Computed values

reaction cod* → cyclo[CCH2CH2CHCHCH2CH2CH]* + H* on Si-terminated IrSi(011) (axes b < a < c), cod: 1,5-cyclooctadiene by RPBE//rev-vdW-DF2 → E_a from the adsorbed reactant 1.08 eV, E_TS relative to the gas-phase reactant 1.06 eV
the reaction MoCl5* → MoCl4* + Cl* on Si-terminated Mo3Si(110) by RPBE//rev-vdW-DF2 (remark: the saddle has no imaginary mode on a rigid slab; it probably has a faster way to split) → E_a from the adsorbed reactant 0.27 eV, E_TS relative to the gas-phase reactant -1.74 eV
the reaction C2H5* → C2H4* + H* on Co/Si-terminated CoSi2(110) by RPBE//rev-vdW-DF2 (remark: the barrier may be too low, as DFT didn't follow the whole path) → E_a from the adsorbed reactant 0.86 eV
CH2CH* → CH2C* + H* on Al/Ir-terminated IrAl(110) by rev-vdW-DF2 (remark: this method missed its lab check) → E_a from the adsorbed reactant 0.53 eV
cleavage of chlorine from surface-bound RuCl3, with RuCl2 and Cl both staying adsorbed, on RuAl(100) terminated by aluminum by RPBE//rev-vdW-DF2 (remark: a bond is so stretched that an adsorbate may be little more than its pieces; the top lies below the separated reactants or products) → E_a from the adsorbed reactant -0.01 eV
elementary step BHCl2* + * → BCl2* + H* on Co(0001) by optB88-vdW//rev-vdW-DF2 (remark: the same calculation in rev-vdW-DF2 missed its lab check) → E_a from the adsorbed reactant 0.29 eV, E_TS relative to the gas-phase reactant -1.26 eV
dissociation of adsorbed CCCC into adsorbed CCC and adsorbed C on the Si-terminated (112) surface of tetragonal MoSi2 by optB88-vdW//rev-vdW-DF2 (remark: the same calculation in rev-vdW-DF2 missed its lab check) → E_a from the adsorbed reactant 1.71 eV
amidinate transfer from Al(Me-amd)I* to the Al/Co-terminated CoAl(110) surface to give AlI* and Me-amd*, Me-amd: N,N'-dimethylacetamidinate by r²SCAN+rVV10//rev-vdW-DF2 (remark: the same calculation in rev-vdW-DF2 missed its lab check; a bond is so stretched that an adsorbate may be little more than its pieces; the barrier may be far too high, as the path may not begin at the reactant's lowest pose; the slab's lower magnetic state isn't used) → E_a from the adsorbed reactant 1.02 eV
reaction AlCpI* → Al(Cp)* + I* on Al-terminated Al3Ta(110) by rev-vdW-DF2 (remark: this method missed its lab check) → E_a from the adsorbed reactant 0.27 eV
the reaction Al(Me-amd)(C2H5)2* → Al(C2H5)2* + Me-amd* on Al-terminated θ-CuAl2(001), Me-amd: N,N'-dimethylacetamidinate by rev-vdW-DF2 (remark: this method missed its lab check; a lower path, on which other bonds change too, may exist; DFT didn't follow the whole path) → E_a from the adsorbed reactant 1.43 eV, E_TS relative to the gas-phase reactant -0.36 eV
reaction Mo(N(CH3)2)* → Mo(CH3NCH2)* + H* on Mo/N-terminated β-Mo2N(001) by optB88-vdW//rev-vdW-DF2 (remark: the same calculation in rev-vdW-DF2 missed its lab check; the barrier may be too low, as DFT didn't follow the whole path) → E_a from the adsorbed reactant 0.96 eV
dissociation of adsorbed Ta(HF)NF2 to adsorbed TaNF2 and HF on N-terminated ε-TaN(10-11) by rev-vdW-DF2 (remark: this method missed its lab check; freeing the products takes more than this barrier; a reactant or product has no intact minimum; further bonds break past the saddle) → E_a from the adsorbed reactant 0.11 eV